Simulation summary

[rev-vdW-DF2] ScAu5Si (P4/mmm): average DOS within approximately ±0.2 eV of the Fermi level = 0.480 states/eV per atom
[r²SCAN] ZnAg5 (P4/mmm): average DOS within approximately ±0.2 eV of the Fermi level = 0.263 states/eV per atom, directionally averaged bare plasma frequency = 8.580 eV, ħω_p,ab = 8.529 eV, intraband plasma frequency ωp (E ∥ c) = 8.683 eV, orientationally averaged ρλ figure of merit = 9.156 10⁻¹⁶ Ω m², in-plane ρ0 × λ (⊥ c) = 8.954 10⁻¹⁶ Ω m²
[LDA] CdAlB4 (P6/mmm): average DOS within approximately ±0.2 eV of the Fermi level = 0.165 states/eV per atom
[r²SCAN] Co3CuAl2 (P4mm), biaxial ε∥ = -3%, (001) plane: average DOS within approximately ±0.2 eV of the Fermi level = 0.533 states/eV per atom, spin polarisation of the electronic states near the Fermi level = -34.93 %, maximum local spin moment = 1.713 Bohr magnetons, strain energy per atom = 5.859 meV atom⁻¹, average in-plane stress (tensile positive) = -4.234 GPa
[WC] Y3Rh2Ag (P4/mmm), biaxial ε∥ = -1.5%, (001) plane (remark: doubtful): average DOS within approximately ±0.2 eV of the Fermi level = 0.736 states/eV per atom, strain energy per atom = 4.631 meV atom⁻¹
[LDA] NiAgTe (P4/nmm): average DOS within approximately ±0.2 eV of the Fermi level = 0.487 states/eV per atom
[PBEsol] IrAgCu2Al4 (P3m1): average DOS within approximately ±0.2 eV of the Fermi level = 0.233 states/eV per atom, G_VRH = 50.41 GPa, Hill-averaged Young's modulus = 134.7 GPa, elastic constant C11 = 219.4 GPa, elastic constant C12 = 111.2 GPa, elastic constant C13 = 81.32 GPa
[LDA] ZrTiMoPd (F-43m), fixed ZrTiMoCu cell: average DOS within approximately ±0.2 eV of the Fermi level = 0.507 states/eV per atom, average Fermi velocity = 3.961 10⁵ m/s
[LDA] MgHfRuAu (F-43m): average DOS within approximately ±0.2 eV of the Fermi level = 0.543 states/eV per atom, average Fermi velocity = 5.466 10⁵ m/s
[LAK] V4WCr (P4/mmm): average DOS within approximately ±0.2 eV of the Fermi level = 1.192 states/eV per atom
[r²SCAN+SOC] PdSbAs (Pmn21): average DOS within approximately ±0.2 eV of the Fermi level = 0.367 states/eV per atom
[r²SCAN] Ti3Pt5 (P4/mmm): average DOS within approximately ±0.2 eV of the Fermi level = 0.447 states/eV per atom
[HSE06] NbTiC2 (Pmmn): average DOS within approximately ±0.2 eV of the Fermi level = 0.248 states/eV per atom, G_VRH = 221.7 GPa, Hill-averaged Young's modulus = 535.6 GPa, Poisson's ratio νH in the Hill approximation = 0.208, polycrystalline longitudinal sound velocity = 9.613 km/s, vt (polycrystal) = 5.837 km/s
[r²SCAN] La3Sn (Pm-3m): average DOS within approximately ±0.2 eV of the Fermi level = 1.292 states/eV per atom, directionally averaged bare plasma frequency = 4.223 eV, orientationally averaged ρλ figure of merit = 11.25 10⁻¹⁶ Ω m²
[HSE12s+SOC] Zr2AuGa (Pmm2): average DOS within approximately ±0.2 eV of the Fermi level = 0.538 states/eV per atom, average Fermi velocity = 3.893 10⁵ m/s
[r²SCAN] VCrNi8 (P4/m), +2.4% biaxial (001) strain at constant perpendicular cell length: average DOS within approximately ±0.2 eV of the Fermi level = 1.283 states/eV per atom, strain energy per atom = 18.54 meV atom⁻¹, average in-plane stress (tensile positive) = 10.90 GPa
[HSE06] Ti3ZrRu4 (Pmmm), on the lattice of Ti3NbRu4: average DOS within approximately ±0.2 eV of the Fermi level = 0.177 states/eV per atom
[r²SCAN] MgPt2Sn (I4/mmm): average DOS within approximately ±0.2 eV of the Fermi level = 0.348 states/eV per atom, average Fermi velocity = 9.920 10⁵ m/s
[PBEsol] TiRh2Cu (P4/mmm): average DOS within approximately ±0.2 eV of the Fermi level = 0.909 states/eV per atom, average Fermi velocity = 2.735 10⁵ m/s, G_VRH = 97.09 GPa, Hill-averaged Young's modulus = 254.9 GPa, elastic constant C11 = 323.6 GPa, elastic constant C12 = 162.1 GPa
[AM05+SOC] HfNiCu (I4mm): average DOS within approximately ±0.2 eV of the Fermi level = 0.403 states/eV per atom
[r²SCAN+SOC] NbW2Pt3 (P4/mmm): average DOS within approximately ±0.2 eV of the Fermi level = 0.674 states/eV per atom
[r²SCAN] NiSi (Pmmn): average DOS within approximately ±0.2 eV of the Fermi level = 0.257 states/eV per atom, average Fermi velocity = 6.017 10⁵ m/s
[LDA (VWN)] Sc2ZnSb (Amm2): average DOS within approximately ±0.2 eV of the Fermi level = 0.809 states/eV per atom, average Fermi velocity = 2.932 10⁵ m/s
[PBEsol] Sn2GaO (R3m): average DOS within approximately ±0.2 eV of the Fermi level = 0.369 states/eV per atom, average Fermi velocity = 8.365 10⁵ m/s